Simulation summary

| Formula | Symmetry | System | Method | Work function [eV] |
|---|---|---|---|---|
| Al2 Ga1 Ni4 Y1(11-20) surface | No. 166 | film thickness 8.0 Å | optPBE-vdW | 4.46 |
| NiPS | Pca21 | (110) surface, 7.7 Å film | PBEsol | 5.17 |
| 1T-tantalum carbosulfide | No. 164 | ultrathin sheet, 3-layer stack | LDA | 5.61 |
| CrB-type nickel monoboride(001) surface | - | film thickness 8.9 Å | PBEsol | 5.27 |
| CuSe2 | P63/mmc | (11-20) surface, 9.5 Å film | LDA | 5.37 |
| Ga1 Mg1 Ru1(110) surface | No. 107 | film thickness 13.5 Å | MS1 | 4.19 |
| Al3 Cu3 Ir2(11-20) surface | No. 156 | film thickness 6.2 Å | PBEsol | 4.76 |
| Be2 Hf1(11-20) surface | No. 191 | film thickness 7.5 Å | TM | 4.42 |
| Ge1 Rh5 Sc6(001) surface | No. 71 | film thickness 13.7 Å | HSE03 | 3.77 |
| Sc1 Zn2 Zr1(110) surface | No. 225 | film thickness 9.3 Å | HSE06 | 3.95 |
| Mn1 S4 Sn1 | - | ultrathin sheet | LDA | 6.33 |
| C1 Hf1 Nb1 Sn1 | - | (10-10) surface slab, about 8 Å thick, with aluminum in place of the outermost tin | LDA | 3.97 |